First-principles data

Task: estimate the HISS result for Ru₂Al [No. 164] (same cell size and shape as Cu₂Al).
Answer: calculated Eg 0.00 eV

Q: What does r2SCAN+SOC give for Ba₂Co₂OSe₂F₂ [No. 139]?
A: The calculated Eg is 0.00 eV.

Q: What does HSE give for HfTiCN [No. 160] (same cell size and shape as VTiCN)?
A: The calculated Eg is 0.00 eV.

Q: What does HSEsol give for CaYCu₂Ge₂ [No. 164]?
A: The calculated Eg is 0.00 eV.

Task: estimate the HSE result for Al₂Ga₃N₃O₃ [No. 25].
Answer: calculated Eg 3.91 eV

Q: What does HSE give for MgScCu₄ [No. 216] (same cell size and shape as MgYCu₄)?
A: The calculated Eg is 0.00 eV.

Q: What does PBEsol+DMFT give for Mn₄S₃Se [No. 8] (remark: not the ground state)?
A: The calculated Eg is 2.62 eV.

Task: estimate the AM05 result for Ba₄SbICl₄ [No. 8] (uniaxial strain ε = +1.5% along [010]).
Answer: calculated Eg 1.76 eV

Q: What does HSE give for YAlN₂ [No. 156] (uniaxial strain ε = +3% along [11̄00])?
A: The calculated Eg is 2.87 eV.

Q: What does GGA-PBEsol give for TiNbMoCu5 [P4/mmm]?
A: The calculated Eg is 0.00 eV.

Task: estimate the HISS result for Ba₃CaSi₈ [No. 155].
Answer: calculated Eg 0.32 eV

Task: estimate the GGA-PBEsol result for CsGaSe2 [C2/c] (at 0.5 GPa).
Answer: calculated Eg 2.44 eV

Q: What does HISS give for In₄AlP₃Sb₂ [No. 44]?
A: The calculated Eg is 1.11 eV.

Task: estimate the r2SCAN-L result for ZrTiZnIn [No. 99].
Answer: calculated Eg 0.00 eV

Task: estimate the mBEEF result for dipotassium diselenide [No. 71].
Answer: calculated Eg 1.60 eV

Q: What does HISS give for ZnMg₃ [No. 187]?
A: The calculated Eg is 0.00 eV.